Computed values

crystal; space group; method; frequency of the highest optical mode at Γ in the computed cell [cm^-1]; mixing energy relative to InGa6P4Sb3 and InAl6P4Sb3 in the Cm structure [meV per atom]
monoclinic InAl2Ga4P4Sb3; Cm, monoclinic; HSE06; 427.3; -8.366